DFT results

formula & space group & method & result & experiment \\
\hline
YFe2SiB & I4mm & DFT (r2SCAN) & maximum integrated spin magnetization within an atomic sphere 2.00 μ_B; energy difference E$_{non}$-AM − E$_{AM}$ between the most stable non-altermagnetic and altermagnetic orders -217 meV per magnetic atom & - \\
K2MnZr3S8 & R3m & r2SCAN+rVV10 & maximum integrated spin magnetization within an atomic sphere 4.32 μ_B & - \\
AlIrO$_4$ & Cmmm, No. 65 & DFT (r2SCAN) & maximum integrated spin magnetization within an atomic sphere 0.67 μ_B & - \\
CoRh5 & P4/mmm & DFT (r2SCAN) & maximum integrated spin magnetization within an atomic sphere 2.21 μ_B & - \\
Cs$_2$O$_7$Pu$_2$ & C2/m, No. 12 & r2SCAN+U & maximum integrated spin magnetization within an atomic sphere 1.75 μ_B & - \\
Au$_3$Mn$_3$Pd$_2$ & P$\bar{6}$2m, No. 189 & DFT (r2SCAN) & maximum integrated spin magnetization within an atomic sphere 4.16 μ_B & - \\
CaN$_2$Sr & C2/m, No. 12 & DFT (r2SCAN) & maximum integrated spin magnetization within an atomic sphere 0.27 μ_B & - \\
CoRh$_2$Se$_4$ & C2/m, No. 12 & DFT (r2SCAN) & maximum integrated spin magnetization within an atomic sphere 2.19 μ_B & - \\
Fe$_2$O$_7$Ta$_2$ & C2/m, No. 12 & r2SCAN+U & maximum integrated spin magnetization within an atomic sphere 3.46 μ_B & - \\
AuF$_6$Mg & C2/c, No. 15 & DFT (r2SCAN) & maximum integrated spin magnetization within an atomic sphere 0.42 μ_B; average spin splitting in the highest 1 eV of occupied states 0.012 eV; mean spin-splitting energy over the first 1 eV of the unoccupied bands 0.034 eV; energy difference E$_{non}$-AM − E$_{AM}$ between the most stable non-altermagnetic and altermagnetic orders 0.0 meV per magnetic atom & - \\
CaCuMg$_{14}$O$_{16}$ & Pmmm, No. 47 & r2SCAN+U & maximum integrated spin magnetization within an atomic sphere 0.70 μ_B & - \\
B$_2$MnO$_6$Sr$_2$ & R$\bar{3}$m, No. 166 & r2SCAN+U & maximum integrated spin magnetization within an atomic sphere 4.25 μ_B & - \\
BaCaAgF7 & P21/c & DFT (r2SCAN) & maximum integrated spin magnetization within an atomic sphere 0.94 μ_B; energy difference E$_{non}$-AM − E$_{AM}$ between the most stable non-altermagnetic and altermagnetic orders -7.9 meV per magnetic atom & - \\
Fe$_2$Mn & Immm, No. 71 & DFT (r2SCAN) & maximum integrated spin magnetization within an atomic sphere 3.40 μ_B & - \\
CoNbO$_5$Sr & C2/c, No. 15 & r2SCAN+U & maximum integrated spin magnetization within an atomic sphere 2.84 μ_B & - \\
dittmarite-type KNiPO$_4$·H$_2$O & - & r2SCAN+U & maximum integrated spin magnetization within an atomic sphere 1.72 μ_B; energy difference E$_{non}$-AM − E$_{AM}$ between the most stable non-altermagnetic and altermagnetic orders -1.1 meV per magnetic atom & - \\
Cl$_8$PaPbTl$_2$ & Pmmm, No. 47 & r2SCAN+rVV10 & maximum integrated spin magnetization within an atomic sphere 0.93 μ_B & - \\
CuMg$_9$O$_{10}$ & C2/m, No. 12 & DFT (r2SCAN) & maximum integrated spin magnetization within an atomic sphere 0.68 μ_B & - \\
In$_2$NiRh$_4$Sc & P4/mmm, No. 123 & DFT (r2SCAN) & maximum integrated spin magnetization within an atomic sphere 1.13 μ_B & - \\
IrO$_3$Sr & Cmcm, No. 63 & DFT (r2SCAN) & maximum integrated spin magnetization within an atomic sphere 0.40 μ_B; energy difference E$_{non}$-AM − E$_{AM}$ between the most stable non-altermagnetic and altermagnetic orders -16 meV per magnetic atom & - \\
Al$_5$Fe$_6$Ti & C2/m, No. 12 & DFT (r2SCAN) & maximum integrated spin magnetization within an atomic sphere 2.03 μ_B; energy difference E$_{non}$-AM − E$_{AM}$ between the most stable non-altermagnetic and altermagnetic orders -26 meV per magnetic atom & - \\
MnIr2Ga8 & C2/m & DFT (r2SCAN) & maximum integrated spin magnetization within an atomic sphere 2.03 μ_B & - \\
MnSn$_2$ & Fddd, No. 70 & DFT (r2SCAN) & maximum integrated spin magnetization within an atomic sphere 3.48 μ_B; average spin splitting in the highest 1 eV of occupied states 0.145 eV; mean spin-splitting energy over the first 1 eV of the unoccupied bands 0.13 eV; energy difference E$_{non}$-AM − E$_{AM}$ between the most stable non-altermagnetic and altermagnetic orders 51 meV per magnetic atom & MnSn2 (tetragonal, I4/mcm): ordered moment 2.33 μB (for Mn, 4.2 K) \\
TiCl3 & C2/m & r2SCAN+U+rVV10 & maximum integrated spin magnetization within an atomic sphere 0.82 μ_B & - \\
RhSiV & Pnma, No. 62 & DFT (r2SCAN) & maximum integrated spin magnetization within an atomic sphere 1.74 μ_B; energy difference E$_{non}$-AM − E$_{AM}$ between the most stable non-altermagnetic and altermagnetic orders -9.7 meV per magnetic atom & - \\
Li3PaV2S6 & C2/m & DFT (r2SCAN) & maximum integrated spin magnetization within an atomic sphere 2.22 μ_B & - \\
Ti6FeZn2 & P-62m & DFT (r2SCAN) & maximum integrated spin magnetization within an atomic sphere 1.11 μ_B & - \\
BaCeLiTe$_3$ & Cmcm, No. 63 & r2SCAN+rVV10 & maximum integrated spin magnetization within an atomic sphere 1.04 μ_B; energy difference E$_{non}$-AM − E$_{AM}$ between the most stable non-altermagnetic and altermagnetic orders -0.7 meV per magnetic atom & - \\
PdAuF6 & P-1 & DFT (r2SCAN) & maximum integrated spin magnetization within an atomic sphere 0.52 μ_B & - \\
Co$_2$S$_6$Ta$_9$ & P$\bar{6}$2m, No. 189 & DFT (r2SCAN) & maximum integrated spin magnetization within an atomic sphere 0.74 μ_B; average spin splitting in the highest 1 eV of occupied states 0.009 eV; mean spin-splitting energy over the first 1 eV of the unoccupied bands 0.010 eV; maximum current spin polarization 0.0 %; energy difference E$_{non}$-AM − E$_{AM}$ between the most stable non-altermagnetic and altermagnetic orders 1.0 meV per magnetic atom & - \\
Mn2Pd3Pt2 & C2/m & DFT (r2SCAN) & maximum integrated spin magnetization within an atomic sphere 4.10 μ_B & - \\
Fe$_2$Ir$_5$V & Fmm2, No. 42 & DFT (r2SCAN) & maximum integrated spin magnetization within an atomic sphere 3.07 μ_B; energy difference E$_{non}$-AM − E$_{AM}$ between the most stable non-altermagnetic and altermagnetic orders -285 meV per magnetic atom & - \\